Relaxed structures from a DFT study of an Al vacancy near the interface of pseudomorphic Al0.5Ga0.5N on GaN(0001)

They can include metastable forms and reference structures, such as a clean host or a free molecule. Learned potentials proposed many of the starting structures, and made any amorphous part.

A periodic cell (Al39Ga120N160, net moment 1 μB), relaxed in r2SCAN:
319
Lattice="12.7344 0 0 0 11.0283 0 0 0 25.6158" pbc="T T T"
N 0.004 1.839 0.722
N 3.183 1.837 0.678
N 6.369 1.839 0.725
N 9.55 1.836 0.679
N 1.591 4.593 0.676
N 4.777 4.596 0.725
N 7.957 4.593 0.679
N 11.147 4.595 0.722
N 0.001 7.351 0.675
N 3.186 7.353 0.722
N 6.364 7.351 0.68
N 9.553 7.353 0.725
N 1.595 10.111 0.723
N 4.773 10.108 0.679
N 7.961 10.11 0.726
N 11.143 10.108 0.678
Ga 4.769 0.916 1.34
Ga 11.138 0.916 1.338
Ga 0.006 3.679 1.35
Ga 3.178 3.673 1.339
Ga 9.546 3.673 1.337
Ga 1.587 6.43 1.337
Ga 7.953 6.43 1.338
Ga 11.149 6.436 1.347
Ga 6.36 9.188 1.34
Ga 12.73 9.187 1.337
Ga 1.597 0.922 1.351
Ga 7.963 0.923 1.351
Ga 6.371 3.679 1.352
Ga 4.779 6.436 1.352
Ga 3.189 9.194 1.351
Ga 9.556 9.194 1.35
N 1.584 0.923 3.305
N 4.762 0.921 3.299
N 7.948 0.924 3.307
N 11.13 0.922 3.298
N 3.172 3.677 3.298
N 6.357 3.679 3.308
N 9.538 3.678 3.297
N 12.728 3.68 3.304
N 1.582 6.435 3.297
N 4.767 6.436 3.308
N 7.946 6.435 3.298
N 11.135 6.438 3.302
N 3.176 9.196 3.306
N 6.353 9.194 3.301
N 9.541 9.196 3.306
N 12.724 9.193 3.296
Ga 3.174 1.842 3.943
Ga 6.352 1.84 3.942
Ga 9.538 1.841 3.94
Ga 12.723 1.84 3.936
Ga 1.584 4.598 3.941
Ga 4.763 4.597 3.942
Ga 7.947 4.598 3.94
Ga 11.131 4.598 3.933
Ga 3.173 7.357 3.938
Ga 6.357 7.358 3.942
Ga 9.539 7.355 3.933
Ga 12.725 7.356 3.937
Ga 1.581 10.113 3.939
Ga 4.764 10.116 3.947
Ga 7.945 10.113 3.939
Ga 11.133 10.113 3.939
N 3.162 1.844 5.9
N 6.338 1.842 5.902
N 9.525 1.843 5.898
N 12.713 1.842 5.894
N 1.576 4.6 5.898
N 4.754 4.599 5.902
N 7.936 4.601 5.897
N 11.122 4.6 5.89
N 3.165 7.364 5.897
N 6.347 7.363 5.899
N 9.53 7.358 5.891
N 12.716 7.359 5.893
N 1.574 10.117 5.898
N 4.753 10.122 5.907
N 7.934 10.117 5.9
N 11.122 10.115 5.895
Ga 1.571 0.927 6.538
Ga 7.929 0.927 6.541
Ga 11.119 0.926 6.529
Ga 3.163 3.677 6.546
Ga 6.345 3.679 6.541
Ga 9.529 3.683 6.529
Ga 12.713 3.682 6.528
Ga 1.574 6.441 6.528
Ga 4.754 6.44 6.534
Ga 7.937 6.44 6.53
Ga 11.122 6.439 6.525
Ga 3.163 9.2 6.545
Ga 6.341 9.201 6.542
Ga 9.527 9.196 6.528
Ga 12.716 9.198 6.531
Ga 4.746 0.93 6.554
N 1.559 0.93 8.497
N 4.724 0.939 8.52
N 7.911 0.932 8.504
N 11.105 0.928 8.485
N 3.155 3.672 8.505
N 6.338 3.676 8.5
N 9.521 3.686 8.484
N 12.705 3.682 8.483
N 1.568 6.445 8.479
N 4.747 6.443 8.489
N 7.929 6.443 8.486
N 11.115 6.442 8.481
N 3.156 9.208 8.509
N 6.328 9.209 8.502
N 9.516 9.199 8.486
N 12.708 9.202 8.487
Ga 9.512 1.849 9.119
Ga 12.699 1.844 9.122
Ga 1.565 4.606 9.12
Ga 4.745 4.603 9.133
Ga 7.93 4.604 9.122
Ga 11.114 4.602 9.117
Ga 3.156 7.362 9.127
Ga 6.338 7.365 9.124
Ga 9.523 7.359 9.119
Ga 12.71 7.36 9.114
Ga 1.558 10.128 9.139
Ga 7.926 10.12 9.131
Ga 11.111 10.117 9.114
Ga 3.128 1.846 9.185
Ga 6.314 1.845 9.161
Ga 4.743 10.135 9.156
N 6.28 1.837 11.144
N 12.672 1.844 11.077
N 9.493 1.85 11.074
N 1.556 4.613 11.056
N 4.751 4.609 11.073
N 7.93 4.606 11.077
N 11.107 4.602 11.074
N 3.154 7.368 11.085
N 6.343 7.378 11.077
N 9.521 7.36 11.077
N 12.705 7.361 11.064
N 1.547 10.125 11.102
N 7.922 10.125 11.09
N 11.105 10.117 11.065
N 4.739 10.159 11.132
N 3.079 1.842 11.174
Ga 7.905 0.934 11.725
Ga 11.081 0.923 11.705
Ga 6.333 3.698 11.721
Ga 9.519 3.687 11.714
Ga 12.713 3.69 11.69
Ga 1.56 6.438 11.717
Ga 4.751 6.446 11.714
Ga 7.929 6.446 11.713
Ga 11.119 6.44 11.701
Ga 3.149 9.204 11.713
Ga 6.332 9.21 11.729
Ga 9.518 9.198 11.705
Ga 12.689 9.189 11.71
Ga 1.481 0.917 11.844
Ga 4.659 0.964 11.817
Ga 3.146 3.712 11.789
N 0.042 3.663 13.64
N 3.159 3.91 13.643
N 11.064 0.898 13.666
N 7.948 0.96 13.68
N 6.4 3.727 13.672
N 9.512 3.667 13.68
N 7.922 6.432 13.681
N 11.164 6.445 13.655
N 1.517 6.463 13.677
N 4.817 6.532 13.658
N 6.323 9.21 13.697
N 9.556 9.213 13.659
N 12.663 9.181 13.671
N 3.175 9.259 13.665
N 4.666 0.946 13.933
Ga 0.054 1.758 14.163
Al 1.603 4.614 14.231
Ga 4.759 4.642 14.247
Al 11.115 10.115 14.249
Ga 1.543 10.2 14.207
Ga 6.371 1.911 14.344
Al 9.538 1.852 14.261
Al 7.963 4.616 14.265
Ga 11.154 4.578 14.261
Ga 3.155 7.363 14.259
Al 6.373 7.379 14.266
Ga 9.548 7.354 14.272
Al 12.713 7.369 14.258
Al 4.752 10.067 14.322
Ga 7.95 10.13 14.289
N 3.378 1.311 14.549
N 3.339 1.668 15.963
N 1.583 4.56 16.136
N 11.123 10.087 16.146
N 0.102 1.831 16.152
N 9.559 1.819 16.157
N 4.854 4.619 16.22
N 7.958 4.578 16.161
N 11.2 4.601 16.221
N 6.363 7.327 16.162
N 12.713 7.328 16.154
N 3.224 7.362 16.222
N 9.6 7.366 16.233
N 4.781 10.044 16.197
N 1.637 10.122 16.177
N 8.011 10.126 16.247
N 6.467 1.865 16.282
Al 1.645 0.892 16.723
Ga 3.231 3.662 16.664
Ga 4.899 0.855 16.833
Al 8.022 0.918 16.816
Ga 11.183 0.91 16.769
Al 0.038 3.658 16.751
Al 6.408 3.692 16.811
Ga 9.572 3.67 16.8
Ga 1.6 6.416 16.784
Al 4.799 6.436 16.787
Ga 7.976 6.424 16.806
Al 11.166 6.425 16.789
Ga 0.006 9.182 16.777
Al 3.199 9.177 16.786
Ga 6.401 9.158 16.824
Al 9.578 9.187 16.798
N 1.683 0.939 18.621
N 8.033 0.93 18.705
N 11.152 0.897 18.735
N 3.182 3.617 18.667
N 0.058 3.677 18.652
N 6.432 3.695 18.7
N 1.582 6.399 18.745
N 4.829 6.448 18.684
N 11.2 6.444 18.684
N 3.235 9.202 18.68
N 9.612 9.204 18.691
N 12.731 9.169 18.741
N 4.784 0.886 18.765
N 9.545 3.652 18.759
N 7.951 6.409 18.765
N 6.364 9.159 18.776
Ga 0.05 1.833 19.3
Al 3.216 1.826 19.309
Ga 6.416 1.842 19.338
Al 9.586 1.831 19.327
Al 1.618 4.567 19.28
Ga 4.796 4.585 19.302
Al 7.984 4.589 19.335
Ga 11.182 4.588 19.317
Al 0.02 7.341 19.315
Ga 3.207 7.345 19.321
Al 6.384 7.335 19.335
Ga 9.584 7.349 19.331
Ga 1.625 10.113 19.31
Al 4.793 10.087 19.331
Ga 7.996 10.104 19.341
Al 11.167 10.102 19.317
N 3.169 1.811 21.201
N 9.542 1.811 21.219
N 1.582 4.56 21.184
N 7.945 4.569 21.226
N 6.348 7.322 21.225
N 12.719 7.327 21.209
N 4.756 10.08 21.22
N 11.128 10.084 21.211
N 0.06 1.847 21.266
N 6.42 1.85 21.294
N 4.818 4.604 21.271
N 11.199 4.606 21.281
N 3.23 7.364 21.283
N 9.602 7.365 21.292
N 1.642 10.128 21.273
N 8.01 10.121 21.299
Al 0.029 3.671 21.845
Ga 1.6 6.415 21.845
Al 1.618 0.917 21.854
Ga 4.785 0.907 21.857
Al 7.987 0.917 21.864
Ga 11.16 0.908 21.855
Ga 3.192 3.663 21.852
Al 6.387 3.676 21.857
Ga 9.566 3.666 21.86
Al 4.792 6.426 21.855
Ga 7.969 6.423 21.864
Al 11.167 6.429 21.856
Ga 0.011 9.18 21.852
Al 3.202 9.186 21.857
Ga 6.375 9.177 21.864
Al 9.576 9.188 21.862
N 1.64 0.937 23.749
N 0.05 3.692 23.743
N 4.75 0.896 23.816
N 8.007 0.938 23.758
N 11.123 0.897 23.814
N 3.159 3.652 23.811
N 6.411 3.695 23.753
N 9.529 3.654 23.818
N 1.567 6.406 23.808
N 4.819 6.448 23.752
N 7.935 6.411 23.822
N 11.19 6.45 23.752
N 3.228 9.207 23.752
N 6.342 9.167 23.821
N 9.599 9.209 23.757
N 12.712 9.167 23.812
Ga 0.017 1.839 24.386
Al 3.19 1.833 24.395
Ga 6.382 1.839 24.388
Al 9.56 1.834 24.396
Al 1.598 4.589 24.392
Ga 4.788 4.595 24.388
Al 7.965 4.59 24.396
Ga 11.161 4.594 24.384
Al 0.008 7.347 24.391
Al 6.371 7.347 24.397
Ga 3.196 7.35 24.384
Ga 9.567 7.352 24.389
Ga 1.606 10.109 24.387
Al 4.78 10.104 24.396
Ga 7.974 10.109 24.39
Al 11.151 10.105 24.395

A periodic cell (Al39Ga120N160, charge -1, net moment 2 μB), relaxed in r2SCAN:
319
Lattice="12.7344 0 0 0 11.0283 0 0 0 25.6158" pbc="T T T"
N 0.002 1.839 0.725
N 3.182 1.837 0.677
N 6.368 1.839 0.724
N 9.549 1.837 0.68
N 1.59 4.594 0.678
N 4.777 4.596 0.723
N 7.957 4.594 0.68
N 11.144 4.596 0.726
N 3.185 7.354 0.725
N 6.365 7.352 0.679
N 9.552 7.354 0.726
N 12.732 7.352 0.68
N 1.593 10.111 0.724
N 4.774 10.109 0.678
N 7.96 10.11 0.725
N 11.141 10.108 0.681
Ga 1.597 0.923 1.349
Ga 4.77 0.916 1.336
Ga 7.963 0.922 1.349
Ga 11.137 0.917 1.338
Ga 0.005 3.679 1.349
Ga 3.178 3.673 1.336
Ga 6.372 3.679 1.349
Ga 9.545 3.673 1.338
Ga 1.586 6.43 1.337
Ga 4.78 6.436 1.348
Ga 7.953 6.43 1.338
Ga 3.189 9.194 1.349
Ga 6.361 9.188 1.337
Ga 12.729 9.188 1.338
Ga 11.148 6.437 1.351
Ga 9.556 9.194 1.351
N 1.593 0.92 3.301
N 4.773 0.918 3.293
N 7.96 0.92 3.302
N 11.141 0.918 3.295
N 0.002 3.677 3.302
N 3.181 3.675 3.293
N 6.369 3.677 3.301
N 9.548 3.675 3.295
N 1.589 6.432 3.294
N 4.777 6.434 3.3
N 7.957 6.433 3.295
N 11.144 6.435 3.303
N 3.185 9.192 3.301
N 6.365 9.189 3.294
N 9.552 9.192 3.303
N 12.732 9.19 3.295
Ga 0 1.838 3.936
Ga 3.185 1.839 3.938
Ga 6.366 1.838 3.935
Ga 9.551 1.839 3.939
Ga 1.593 4.596 3.938
Ga 4.774 4.595 3.934
Ga 7.959 4.596 3.938
Ga 11.141 4.595 3.935
Ga 0.001 7.353 3.939
Ga 3.183 7.352 3.934
Ga 6.367 7.353 3.938
Ga 9.549 7.352 3.936
Ga 1.591 10.109 3.936
Ga 4.776 10.11 3.938
Ga 7.958 10.109 3.935
Ga 11.143 10.11 3.939
N 0 1.838 5.889
N 3.184 1.838 5.888
N 6.367 1.838 5.887
N 9.551 1.839 5.891
N 1.592 4.596 5.889
N 4.775 4.595 5.887
N 7.959 4.596 5.89
N 11.141 4.596 5.888
N 0 7.353 5.891
N 3.183 7.351 5.886
N 6.367 7.352 5.89
N 9.55 7.353 5.891
N 1.591 10.11 5.889
N 4.776 10.11 5.889
N 7.959 10.109 5.889
N 11.142 10.11 5.892
Ga 1.594 0.92 6.533
Ga 4.775 0.919 6.532
Ga 7.957 0.919 6.531
Ga 11.143 0.92 6.531
Ga 0 3.677 6.529
Ga 3.184 3.676 6.532
Ga 6.366 3.676 6.53
Ga 9.55 3.677 6.531
Ga 1.593 6.433 6.531
Ga 4.774 6.432 6.531
Ga 7.958 6.433 6.532
Ga 11.142 6.434 6.531
Ga 0 9.191 6.531
Ga 3.184 9.188 6.53
Ga 6.367 9.191 6.532
Ga 9.549 9.191 6.533
N 1.595 0.92 8.486
N 4.775 0.919 8.479
N 7.958 0.918 8.482
N 11.142 0.919 8.481
N 3.184 3.675 8.479
N 6.367 3.676 8.479
N 9.55 3.677 8.482
N 12.732 3.678 8.479
N 1.592 6.434 8.479
N 4.774 6.433 8.482
N 7.959 6.433 8.482
N 11.141 6.434 8.485
N -0.001 9.191 8.482
N 3.184 9.187 8.48
N 6.368 9.19 8.48
N 9.55 9.192 8.487
Ga -0.001 1.84 9.121
Ga 3.192 1.842 9.137
Ga 6.363 1.838 9.13
Ga 9.55 1.839 9.124
Ga 1.595 4.595 9.126
Ga 4.773 4.593 9.131
Ga 7.956 4.594 9.124
Ga 11.141 4.595 9.125
Ga 3.183 7.349 9.13
Ga 0.003 7.352 9.124
Ga 6.365 7.353 9.126
Ga 9.548 7.352 9.126
Ga 1.594 10.107 9.122
Ga 4.776 10.111 9.127
Ga 7.954 10.11 9.13
Ga 11.144 10.111 9.124
N 3.194 1.843 11.083
N 6.366 1.84 11.07
N 9.553 1.84 11.072
N 12.732 1.842 11.071
N 1.587 4.596 11.062
N 4.777 4.59 11.07
N 7.962 4.597 11.073
N 11.137 4.596 11.079
N 3.18 7.343 11.082
N 0.001 7.356 11.073
N 6.37 7.352 11.072
N 9.547 7.354 11.081
N 1.593 10.103 11.072
N 4.775 10.103 11.063
N 7.954 10.11 11.082
N 11.146 10.114 11.077
Ga 1.615 0.931 11.689
Ga 7.951 0.926 11.72
Ga 11.144 0.925 11.721
Ga 0.007 3.682 11.708
Ga 6.362 3.672 11.714
Ga 9.546 3.676 11.72
Ga 1.59 6.423 11.73
Ga 4.778 6.421 11.721
Ga 7.954 6.431 11.721
Ga 11.143 6.437 11.709
Ga 0.003 9.192 11.722
Ga 3.192 9.188 11.71
Ga 6.357 9.19 11.731
Ga 9.549 9.196 11.713
Ga 4.771 0.917 11.782
Ga 3.181 3.671 11.784
N 1.39 0.802 13.59
N 4.929 0.772 13.648
N 3.134 3.877 13.65
N 8.022 0.943 13.665
N 11.104 0.912 13.688
N 0.019 3.713 13.663
N 6.405 3.695 13.663
N 9.522 3.662 13.687
N 7.94 6.405 13.687
N 1.53 6.454 13.691
N 4.83 6.468 13.667
N 11.165 6.457 13.663
N 6.366 9.133 13.691
N 3.224 9.191 13.664
N 9.586 9.212 13.665
N 12.689 9.17 13.688
Ga 6.345 1.828 14.267
Al 9.55 1.845 14.268
Ga 12.714 1.881 14.295
Al 1.594 4.617 14.264
Ga 4.756 4.576 14.267
Al 7.954 4.588 14.265
Ga 11.137 4.606 14.278
Ga 3.191 7.332 14.268
Al 6.381 7.338 14.27
Ga 9.547 7.358 14.276
Al 12.719 7.361 14.269
Ga 1.614 10.065 14.293
Al 4.797 10.095 14.263
Ga 7.954 10.12 14.269
Al 11.143 10.12 14.265
N 9.52 1.824 16.168
N 0.017 1.862 16.247
N 6.409 1.859 16.241
N 1.542 4.591 16.171
N 4.814 4.619 16.242
N 7.928 4.575 16.167
N 11.168 4.616 16.243
N 6.343 7.327 16.171
N 12.691 7.337 16.169
N 3.213 7.365 16.24
N 9.579 7.372 16.241
N 1.618 10.112 16.246
N 4.749 10.068 16.171
N 7.99 10.129 16.239
N 11.108 10.095 16.166
N 3.145 1.815 16.407
Al 1.557 0.898 16.798
Ga 4.795 0.897 16.765
Al 7.963 0.924 16.796
Ga 11.125 0.917 16.808
Al 0.003 3.687 16.806
Ga 3.175 3.703 16.765
Al 6.368 3.676 16.796
Ga 9.541 3.674 16.806
Ga 1.58 6.436 16.803
Al 4.783 6.434 16.796
Ga 7.953 6.424 16.806
Al 11.142 6.437 16.803
Al 3.194 9.186 16.802
Ga 6.366 9.179 16.802
Al 9.552 9.195 16.798
Ga 12.718 9.182 16.808
N 1.61 0.93 18.703
N 7.997 0.939 18.697
N 0.031 3.698 18.703
N 6.403 3.697 18.698
N 4.811 6.456 18.698
N 11.175 6.454 18.701
N 3.217 9.208 18.701
N 9.586 9.21 18.697
N 4.752 0.894 18.762
N 11.107 0.9 18.771
N 3.149 3.668 18.763
N 9.518 3.658 18.771
N 1.556 6.419 18.77
N 7.929 6.413 18.771
N 6.339 9.169 18.77
N 12.698 9.171 18.771
Ga 0.001 1.845 19.336
Al 3.181 1.837 19.303
Ga 6.373 1.841 19.325
Al 9.543 1.836 19.334
Al 1.587 4.595 19.328
Ga 4.781 4.599 19.325
Al 7.953 4.591 19.333
Ga 11.147 4.6 19.336
Al 6.363 7.349 19.331
Al 12.728 7.349 19.334
Ga 3.191 7.354 19.331
Ga 9.556 7.357 19.334
Ga 1.598 10.107 19.335
Al 4.773 10.105 19.326
Ga 7.966 10.114 19.331
Al 11.136 10.107 19.334
N 3.147 1.817 21.211
N 9.514 1.818 21.229
N 1.554 4.575 21.226
N 7.923 4.574 21.229
N 6.332 7.331 21.228
N 12.697 7.332 21.229
N 4.74 10.087 21.224
N 11.106 10.089 21.229
N 0.029 1.857 21.3
N 6.399 1.856 21.295
N 4.806 4.613 21.295
N 11.172 4.614 21.3
N 3.214 7.37 21.298
N 9.581 7.371 21.299
N 1.622 10.126 21.299
N 7.99 10.128 21.298
Al 1.598 0.923 21.858
Ga 4.764 0.915 21.853
Al 7.961 0.922 21.863
Ga 11.132 0.914 21.864
Al 0.004 3.68 21.864
Ga 3.175 3.668 21.854
Al 6.37 3.678 21.861
Ga 9.541 3.671 21.864
Ga 1.583 6.428 21.862
Al 4.779 6.434 21.862
Ga 7.949 6.428 21.863
Al 11.146 6.436 21.866
Al 3.188 9.192 21.863
Ga 6.358 9.185 21.86
Al 9.554 9.193 21.866
Ga 12.725 9.185 21.864
N 1.628 0.941 23.756
N 4.74 0.899 23.818
N 7.995 0.94 23.76
N 11.108 0.899 23.825
N 0.035 3.698 23.76
N 3.148 3.656 23.818
N 6.403 3.697 23.758
N 9.516 3.656 23.825
N 1.557 6.413 23.823
N 7.924 6.413 23.824
N 4.811 6.454 23.759
N 11.178 6.455 23.762
N 3.22 9.211 23.759
N 6.332 9.171 23.822
N 9.586 9.212 23.762
N 12.699 9.171 23.825
Ga 0.006 1.841 24.388
Al 3.181 1.837 24.394
Ga 6.37 1.841 24.387
Al 9.547 1.837 24.398
Al 1.59 4.593 24.395
Ga 4.779 4.597 24.386
Al 7.955 4.594 24.397
Ga 11.147 4.598 24.39
Ga 3.188 7.355 24.388
Al 6.364 7.351 24.397
Ga 9.555 7.355 24.39
Al 12.732 7.351 24.398
Ga 1.597 10.113 24.388
Al 4.772 10.109 24.395
Ga 7.963 10.113 24.389
Al 11.139 10.108 24.399

A periodic cell (Al39Ga120N160, net moment 3 μB), relaxed in r2SCAN:
319
Lattice="12.7344 0 0 0 11.0283 0 0 0 25.6158" pbc="T T T"
N 0.002 1.839 0.728
N 3.182 1.837 0.682
N 6.368 1.839 0.728
N 9.549 1.837 0.684
N 1.59 4.594 0.682
N 4.777 4.596 0.728
N 7.957 4.595 0.684
N 11.144 4.596 0.729
N 3.185 7.354 0.729
N 6.365 7.352 0.683
N 9.552 7.354 0.729
N 12.732 7.352 0.684
N 1.593 10.111 0.728
N 4.773 10.109 0.682
N 7.96 10.111 0.729
N 11.14 10.109 0.684
Ga 4.769 0.916 1.339
Ga 11.137 0.916 1.339
Ga 3.178 3.673 1.338
Ga 9.545 3.673 1.339
Ga 1.586 6.43 1.339
Ga 7.953 6.431 1.339
Ga 6.361 9.188 1.339
Ga 12.729 9.188 1.339
Ga 1.597 0.923 1.351
Ga 7.964 0.923 1.351
Ga 0.005 3.679 1.351
Ga 6.372 3.679 1.351
Ga 4.78 6.436 1.351
Ga 11.148 6.437 1.352
Ga 3.188 9.194 1.351
Ga 9.556 9.194 1.352
N 1.594 0.921 3.305
N 4.773 0.918 3.297
N 7.961 0.921 3.305
N 11.141 0.918 3.298
N 0.002 3.678 3.305
N 3.182 3.675 3.297
N 6.369 3.678 3.305
N 9.549 3.676 3.297
N 1.589 6.433 3.297
N 4.777 6.435 3.304
N 7.957 6.433 3.297
N 11.144 6.435 3.305
N 3.185 9.192 3.305
N 6.365 9.19 3.297
N 9.553 9.192 3.305
N 12.732 9.19 3.298
Ga -0.001 1.838 3.933
Ga 3.185 1.839 3.936
Ga 6.366 1.838 3.932
Ga 9.552 1.839 3.936
Ga 1.593 4.596 3.936
Ga 4.774 4.595 3.932
Ga 7.96 4.596 3.936
Ga 11.141 4.596 3.933
Ga 0.001 7.353 3.937
Ga 3.183 7.352 3.932
Ga 6.368 7.353 3.936
Ga 9.55 7.353 3.934
Ga 1.591 10.109 3.933
Ga 4.776 10.11 3.936
Ga 7.958 10.109 3.933
Ga 11.143 10.11 3.937
N 0 1.838 5.891
N 3.184 1.839 5.892
N 6.367 1.838 5.89
N 9.552 1.839 5.892
N 1.593 4.596 5.892
N 4.775 4.596 5.89
N 7.96 4.597 5.891
N 11.142 4.596 5.89
N 0 7.353 5.892
N 3.183 7.352 5.888
N 6.368 7.353 5.892
N 9.551 7.353 5.891
N 1.591 10.11 5.891
N 4.776 10.11 5.892
N 7.96 10.11 5.89
N 11.143 10.11 5.893
Ga 1.592 0.919 6.525
Ga 4.776 0.92 6.524
Ga 7.96 0.919 6.524
Ga 11.143 0.92 6.525
Ga -0.001 3.677 6.523
Ga 3.184 3.677 6.524
Ga 6.368 3.677 6.522
Ga 9.551 3.677 6.525
Ga 1.592 6.435 6.525
Ga 4.775 6.434 6.524
Ga 7.96 6.434 6.526
Ga 11.142 6.434 6.526
Ga 0 9.191 6.526
Ga 3.183 9.19 6.523
Ga 6.369 9.191 6.525
Ga 9.551 9.191 6.527
N 1.593 0.92 8.485
N 4.776 0.919 8.481
N 7.961 0.919 8.482
N 11.143 0.92 8.481
N 3.184 3.677 8.481
N 6.369 3.678 8.478
N 9.552 3.677 8.481
N 12.732 3.678 8.479
N 1.592 6.435 8.48
N 4.775 6.435 8.481
N 7.96 6.435 8.481
N 11.142 6.434 8.484
N -0.001 9.191 8.481
N 3.183 9.188 8.48
N 6.369 9.191 8.48
N 9.551 9.192 8.486
Ga 3.187 1.84 9.112
Ga 6.369 1.84 9.112
Ga 9.553 1.84 9.115
Ga 12.732 1.84 9.114
Ga 1.591 4.597 9.11
Ga 4.778 4.596 9.112
Ga 7.961 4.597 9.114
Ga 11.141 4.596 9.118
Ga 0.001 7.354 9.116
Ga 3.183 7.351 9.119
Ga 6.369 7.354 9.115
Ga 9.55 7.353 9.119
Ga 1.592 10.107 9.114
Ga 4.777 10.107 9.111
Ga 7.958 10.11 9.12
Ga 11.144 10.112 9.118
N 3.19 1.841 11.078
N 6.369 1.842 11.065
N 9.555 1.841 11.07
N 12.732 1.842 11.07
N 1.589 4.596 11.061
N 4.78 4.595 11.065
N 7.963 4.599 11.07
N 11.14 4.596 11.077
N 3.181 7.347 11.079
N 0.001 7.355 11.071
N 6.37 7.354 11.07
N 9.549 7.354 11.078
N 1.593 10.105 11.07
N 4.775 10.105 11.062
N 7.955 10.11 11.079
N 11.147 10.114 11.074
Ga 1.603 0.925 11.692
Ga 4.773 0.921 11.705
Ga 7.959 0.923 11.704
Ga 11.144 0.922 11.717
Ga 0.002 3.679 11.703
Ga 3.184 3.673 11.705
Ga 6.37 3.678 11.7
Ga 9.549 3.676 11.714
Ga 1.587 6.429 11.716
Ga 4.779 6.431 11.705
Ga 7.958 6.434 11.714
Ga 11.143 6.436 11.704
Ga 0.001 9.191 11.717
Ga 3.186 9.189 11.704
Ga 6.363 9.19 11.716
Ga 9.552 9.195 11.706
N 1.416 0.818 13.598
N 4.968 0.771 13.61
N 3.152 3.918 13.61
N 8.006 0.939 13.658
N 11.098 0.905 13.684
N 0.018 3.701 13.66
N 6.409 3.7 13.657
N 9.519 3.66 13.683
N 1.544 6.431 13.684
N 7.934 6.413 13.683
N 4.819 6.464 13.659
N 11.167 6.452 13.659
N 3.215 9.194 13.661
N 6.35 9.155 13.684
N 9.582 9.211 13.66
N 12.692 9.162 13.684
Al 9.551 1.844 14.268
Ga 6.391 1.86 14.289
Ga 12.71 1.865 14.297
Al 1.55 4.616 14.284
Ga 4.807 4.605 14.29
Al 7.966 4.598 14.266
Ga 11.132 4.601 14.28
Ga 3.183 7.338 14.277
Al 6.38 7.346 14.269
Ga 9.551 7.358 14.277
Al 12.72 7.354 14.269
Ga 1.601 10.073 14.296
Al 4.776 10.062 14.283
Ga 7.96 10.114 14.275
Al 11.142 10.114 14.265
N 9.515 1.821 16.164
N 0.015 1.859 16.245
N 6.405 1.86 16.24
N 1.545 4.582 16.17
N 4.813 4.618 16.241
N 7.926 4.576 16.163
N 11.168 4.613 16.24
N 6.337 7.331 16.164
N 12.694 7.331 16.165
N 3.211 7.365 16.238
N 9.578 7.37 16.238
N 1.615 10.112 16.244
N 4.742 10.075 16.169
N 7.987 10.128 16.237
N 11.106 10.091 16.162
N 3.147 1.817 16.367
Al 1.563 0.903 16.796
Ga 4.786 0.903 16.788
Al 7.965 0.921 16.805
Ga 11.124 0.913 16.812
Ga 3.175 3.693 16.789
Al 6.373 3.68 16.81
Ga 9.54 3.672 16.811
Al 12.732 3.68 16.814
Ga 1.578 6.434 16.812
Al 4.781 6.439 16.806
Ga 7.952 6.427 16.81
Al 11.142 6.435 16.806
Al 3.185 9.188 16.812
Ga 6.365 9.181 16.811
Al 9.552 9.193 16.802
Ga 12.716 9.18 16.812
N 1.612 0.932 18.7
N 7.994 0.939 18.698
N 0.031 3.697 18.704
N 6.402 3.697 18.701
N 4.81 6.455 18.699
N 11.174 6.453 18.7
N 3.216 9.208 18.702
N 9.584 9.21 18.697
N 4.75 0.895 18.766
N 11.105 0.899 18.77
N 3.15 3.668 18.766
N 9.516 3.657 18.77
N 1.556 6.417 18.77
N 7.926 6.413 18.769
N 6.336 9.169 18.769
N 12.697 9.169 18.77
Ga 0.001 1.843 19.341
Al 3.177 1.835 19.314
Ga 6.374 1.841 19.338
Al 9.543 1.835 19.34
Al 1.584 4.594 19.337
Ga 4.782 4.601 19.338
Al 7.953 4.592 19.34
Ga 11.146 4.6 19.342
Al 6.362 7.349 19.339
Al 12.726 7.349 19.34
Ga 3.19 7.354 19.341
Ga 9.556 7.357 19.339
Ga 1.595 10.108 19.34
Al 4.771 10.104 19.336
Ga 7.966 10.114 19.339
Al 11.134 10.106 19.339
N 3.146 1.817 21.215
N 9.513 1.818 21.231
N 1.554 4.575 21.229
N 7.923 4.575 21.231
N 6.331 7.331 21.23
N 12.697 7.331 21.231
N 4.739 10.088 21.228
N 11.105 10.088 21.23
N 0.029 1.856 21.3
N 6.397 1.856 21.299
N 4.806 4.613 21.299
N 11.172 4.614 21.301
N 3.214 7.369 21.301
N 9.581 7.371 21.3
N 1.621 10.126 21.3
N 7.989 10.127 21.3
Al 1.597 0.922 21.864
Ga 4.763 0.915 21.863
Al 7.962 0.922 21.87
Ga 11.132 0.913 21.87
Al 0.003 3.679 21.87
Ga 3.173 3.668 21.863
Al 6.37 3.678 21.869
Ga 9.54 3.671 21.87
Ga 1.581 6.428 21.869
Al 4.779 6.435 21.87
Ga 7.949 6.428 21.869
Al 11.145 6.436 21.871
Al 3.187 9.192 21.869
Ga 6.357 9.185 21.868
Al 9.553 9.193 21.871
Ga 12.723 9.185 21.869
N 1.628 0.941 23.76
N 4.739 0.9 23.823
N 7.994 0.94 23.764
N 11.107 0.899 23.827
N 0.035 3.697 23.763
N 3.148 3.656 23.823
N 6.402 3.697 23.763
N 9.515 3.656 23.828
N 1.557 6.413 23.827
N 7.924 6.413 23.827
N 4.811 6.454 23.764
N 11.178 6.454 23.765
N 3.219 9.211 23.763
N 6.332 9.171 23.826
N 9.586 9.211 23.764
N 12.699 9.171 23.827
Ga 0.005 1.841 24.393
Al 3.18 1.837 24.4
Ga 6.37 1.841 24.392
Al 9.547 1.837 24.402
Al 1.589 4.593 24.4
Ga 4.779 4.598 24.392
Al 7.955 4.594 24.402
Ga 11.147 4.598 24.394
Ga 3.188 7.355 24.393
Al 6.364 7.351 24.402
Ga 9.555 7.355 24.395
Al 12.731 7.351 24.402
Ga 1.596 10.113 24.392
Al 4.772 10.108 24.4
Ga 7.963 10.112 24.394
Al 11.139 10.108 24.402
